First-principles data

According to LDA, YGe2 (I4/mmm) (remark: doubtful: it includes the strain energy of another functional's geometry) has a relative energy E_rel vs. the AlB2-type polymorph of 108.5 meV/atom.